Computed values

Crystal	Symmetry	Theory	Average electron effective mass [m_e]
ZrK₂PoO₆	Fm3̄m	HSE06 hybrid DFT	0.34